Q: What does r2SCAN+rVV10 give for EuMg5Bi2Sb2 [P-3m1]?
A: The formation energy from the elements is -0.61 eV per atom.

Q: What does r²SCAN give for TlPaF6 [R-3m]?
A: The Pa 5f electron count per atom (filled states) is 1.4, the barycentre of the filled part of the Pa 5f band referenced to the valence band edge Ev is -2.81 eV, the F 2p electron count per atom (filled states) is 5.4 and the barycentre of the filled part of the F 2p band referenced to the valence band edge Ev is -2.82 eV.

Q: What does HSE06 give for Ba2InF8 [P-1]?
A: The computed VBM–CBM gap is 3.62 eV.

Q: What does r²SCAN give for CaLaY2 [R-3m]?
A: The net magnetic moment μ is 0.11 Bohr magnetons per atom.

Q: What does r2SCAN+rVV10 give for Li2BaGeTeSe3 [Cm]?
A: The Ba 5p electron count per atom (filled states) is 6.0, the barycentre of the filled part of the Ba 5p band referenced to the valence band edge Ev is -12.61 eV, the Ge 4s electron count per atom (filled states) is 1.3, the barycentre of the filled part of the Ge 4s band referenced to the valence band edge Ev is -9.33 eV, the Ge 4p electron count per atom (filled states) is 2.3 and the Te 5s electron count per atom (filled states) is 1.8.

Q: What does r²SCAN give for Hf2ZrB6 [P6/mmm]?
A: The nearest-neighbour spacing d(B–B) is 1.80 angstrom, the minimum Hf–B interatomic distance is 2.52 angstrom and the minimum Zr–B interatomic distance is 2.53 angstrom.

Task: estimate the r2SCAN shifted to the HSE06 gap result for Li3Y3HfS8 [R-3m].
Answer: zero-frequency electronic refractive index 2.36, clamped-ion dielectric permittivity ε(∞) 5.57, real part of the complex refractive index at 589 nm 2.50, birefringence Δn at long wavelengths 0.135, optical anisotropy Δn (589 nm) 0.170 and direct absorption onset at α = 1 μm⁻¹ 3.21 eV

Task: estimate the r²SCAN result for Hf2RuIr [Cmcm].
Answer: ⟨ε2^inter⟩ (800–2500 nm) 34